{"formula": "low-density amorphous structure of InGaZnO4 at 5.53 grams per cubic centimetre", "case": "O atom (neighbours Ga at 1.86 Å (which has 4 O), Zn at 1.86 Å (4 O), Ga at 1.90 Å (4 O)), undefected host, quenched structure no. 6, broadening width 1 eV, energies corrected to reproduce the experimental peak in ZnO", "xc": "r2SCAN with half a core hole", "remark": "such values missed their lab check; a learned potential made the glass", "O K-edge XANES onset energy at σ = 0.25 Mb [eV]": 532.47, "centroid energy of the O K-edge absorption spectrum between 528 and 548 eV [eV]": 539.21, "O K-edge XANES peak energy (peak 1 of 3) [eV]": 534.5, "O K-edge XAS peak position (peak 2 of 3) [eV]": 537.6, "photon energy at the 3rd of 3 O K-edge absorption maxima [eV]": 546.9}
{"formula": "clean Ta(110) surface", "case": "surface Ta atom (bonded to 10 Ta, and to Cl of the adsorbate; level with the adsorbate-free surface's top heavy atom; one of 3 alike) beside intact adsorbed SiMe3Cl, coverage 0.81 × 10¹⁴ cm⁻²", "xc": "PBEsol ΔSCF on r2SCAN+rVV10 geometries", "remark": "its lab check passed, but had no case like this; at best metastable, as a reacted form is lower", "Ta 4f7/2 binding energy (referenced to the Fermi level, calibrated to one measured line) [eV]": 22.02, "ΔEB(Ta 4f7/2) relative to the substrate line [eV]": 0.45}
{"formula": "hydroxylated (-111) surface of monoclinic ZrO2 with 4.5 bridging OH groups per nm²", "case": "N atom (in C9H17N2O3Zr; bonded to 2 C and Zr, and to Zr of the surface; one of 2 alike) of the adsorbed product of the step O-Zr(C5H5)(NMe2)2* + O3 → O-Zr(NMe2)2(C5H5O3)* (earlier: ZrCp(NMe2)3 binds at O-H and loses NMe2 as HNMe2), coverage 0.75 × 10¹⁴ cm⁻²", "xc": "PBEsol ΔSCF on r2SCAN+rVV10 geometries", "remark": "not checked against measurements; the product may have lower forms", "ΔBE N 1s vs. isolated ZrCp(NMe2)3 molecule (N bonded to 2 C and Zr, 3-atom average) [eV]": -0.25}
{"formula": "(001)-oriented anatase TiO2 after surface hydroxylation (4.7 × 10¹⁴ terminal OH groups/cm²)", "case": "surface O atom (bonded to H and 2 Ti; 1.3 Å below the adsorbate-free surface's top heavy atom) beside intact adsorbed Si(nPr)(OMe)3, coverage 0.78 × 10¹⁴ cm⁻²", "xc": "PBEsol ΔSCF on r2SCAN+rVV10 geometries", "remark": "its lab check passed, but had no case like this; the real surface's full reconstruction is left out", "binding energy Eb of the oxygen 1s level with respect to the vacuum level of the surface without adsorbates (calibrated to one measured line) [eV]": 536.98, "ΔEB(O 1s) relative to the substrate line [eV]": 1.29}
{"formula": "gallium zinc oxide (amorphous, 5 Ga per 1 Zn)", "case": "O atom (neighbours Ga at 1.89 Å (which has 4 O), Ga at 1.93 Å (4 O), Ga at 2.07 Å (4 O); 3.15 Å from the defect) at an O vacancy (charge +2; the missing O was bonded to 2 Ga and 2 Zn; nearest metals Ga at 2.2 Å, Ga at 2.4 Å, Zn at 2.5 Å, Zn at 2.8 Å and Ga at 3.4 Å), 1 eV broadening applied, energy calibrant: measured ZnO peak", "xc": "LAK with a full core hole on r2SCAN geometries", "remark": "not checked against measurements; a learned potential made the glass", "X-ray absorption cross-section σ at O K-edge peak 1 of 3 [Mb]": 0.97, "O K-edge XAS intensity at the top of peak 2 of 3 (as a cross section) [Mb]": 1.10, "σ_peak (O K-edge XAS, peak 3 of 3) [Mb]": 0.87}
{"formula": "an extra Co atom in amorphous Zn2SiO4", "case": "charge +3, mean over cells' lowest sites", "xc": "DFT (r2SCAN)", "remark": "this method missed its lab check; a learned potential made the glass", "distance from Co to its nearest neighbor [Å]": 1.79}
{"formula": "indium zinc oxide (amorphous, 2 In per 1 Zn)", "case": "O atom (neighbours Zn at 1.92 Å (which has 4 O), In at 2.03 Å (3 O), In at 2.18 Å (5 O); 3.89 Å from the defect) at an O vacancy holding one H (charge 0; as H on metal; the missing O was bonded to 3 In; nearest metals In at 1.8 Å, In at 2.3 Å, In at 2.3 Å, Zn at 3.1 Å and In at 3.5 Å)", "xc": "DFT (r2SCAN)", "remark": "not checked against measurements; a learned potential made the glass; it may ionize in a larger cell; this form is never the stable one in HSE06", "isotropic ¹⁷O hyperfine constant a_iso [MHz]": -26.9, "oxygen-17 principal hyperfine parameter A of smallest magnitude [MHz]": -16.9, "intermediate-magnitude principal value of the ¹⁷O hyperfine tensor [MHz]": -17.3, "largest-magnitude principal component of the oxygen-17 hyperfine interaction [MHz]": -46.5}
{"formula": "Ru at a symmetric tilt GB (Σ11, GB plane (332), rotation axis [1-10]) in Mo (bcc)", "case": "occupying Mo lattice sites, 4.3 solutes per nm²", "xc": "LAK + Landauer transport", "remark": "the same calculation in r2SCAN missed its lab check on pure metals' clean boundaries; the functionals differ widely on the added resistance; may not be converged", "solute-induced increase in specific grain boundary resistance [fΩ m²]": -0.036, "specific resistance (resistance × area) [fΩ m²]": 0.921, "electron reflection coefficient R (mean) [%]": 51.5, "G/A (Landauer) [×10¹⁵ S/m²]": 0.5598}
{"formula": "Ru(acac)2(CO)2 adsorbed on Ru(10-15) precovered with 5.9 O per nm²", "case": "1.69 nm² cell, acac: acetylacetonate", "xc": "rev-vdW-DF2", "remark": "this method missed its lab check on clean surfaces; the layer rearranges into a higher form than its reference, and a lower one may exist; an adsorbed state may be short-lived; the search may have missed a lower arrangement of the layer", "shift in adsorption energy vs. the clean surface (positive if weaker) [eV]": 1.63}
{"formula": "O2Ru", "sg": "P4_2/mnm, #136", "case": "P(i) diffusion, fastest diffusion direction, in the (001) plane, p(PH3) = p(H2) = 1 bar, assuming a dilute solution and no compound formation", "xc": "PBEsol + harmonic transition-state theory on rescaled r2SCAN geometries and vibrations", "remark": "not checked against measurements; run without spin, though r2SCAN would give the crystal moments; one saddle of the network is mostly a move of host atoms, with an assumed prefactor; a lower path may have been missed", "base-10 logarithm of the permeability in atoms per meter per second at 100 °C": -5.8}
{"formula": "reactant complex of the gas-phase protolysis MoH2Cp2 + HBr → MoHCp2Br + H2", "case": "spin-zero state", "xc": "ωB97X-D3(BJ)", "relative entropy at 298 K and 1 bar (vs. separated reactants) [J/(mol K)]": -130.9, "net charge of the first reactant fragment from Hirshfeld population analysis [e]": 0.10}
{"formula": "Cl at an interstitial site in amorphous In-Ga oxide (In:Ga = 3:1 at. ratio)", "case": "mean over sites, Fermi level at the conduction band minimum, against ½Cl2", "xc": "hybrid DFT (HSE06)", "remark": "a learned potential made the glass; not checked against measurements", "E_f (q = -1) [eV]": 0.07}
{"formula": "Si(100)-(2×1):H with H–Si–Si–H dimers", "case": "C atom (in C8H18N2Ni; bonded to 2 N and C) of the adsorbed product of the step Si-H* + Ni(iPr-amd)2 → Si-Ni(iPr-amd)* + HiPr-amd (iPr-amd = N,N'-diisopropylacetamidinato), coverage 0.85 × 10¹⁴ cm⁻²", "xc": "r2SCAN on r2SCAN+rVV10 geometries", "remark": "the product may have lower forms; less sure, as electrons probably drifted into a level that the hole pulls down", "Bader atomic charge q(C) in the core-hole final state, hole charge counted [e]": -0.22, "change in adsorbate Bader electron population from the ground state to the core-hole state (overestimates electron transfer)": 0.38}
{"formula": "clean Rh(111) surface", "case": "O atom (bonded to C and Ti, and to Rh of the surface; one of 3 alike) of intact adsorbed Ti(OMe)4, coverage 1.01 × 10¹⁴ cm⁻²", "xc": "PBEsol ΔSCF on r2SCAN+rVV10 geometries", "remark": "its lab check passed, but had no case like this", "O 1s binding energy (referenced to the Fermi level, calibrated to one measured line) [eV]": 530.93}
{"formula": "clean Co(0001) surface", "case": "Ta atom (bonded to 5 Cl, and to 3 Co of the surface) of intact adsorbed TaCl5, coverage 1.19 × 10¹⁴ cm⁻²", "xc": "RPBE ΔSCF on r2SCAN+rVV10 geometries", "remark": "its lab check passed, but had no case like this; its calibration, in a metal, may not carry over; about the mean of a spin-split line; less sure for a transition metal in a compound", "Ta 4f7/2 binding energy (referenced to the Fermi level, calibrated to one measured line) [eV]": 23.91}
{"formula": "isolated W adatom on the bare TaC(100) surface", "xc": "r2SCAN+rVV10", "remark": "this method missed its lab check on barriers", "surface migration energy by the hopping mechanism, easiest direction [eV]": 0.332}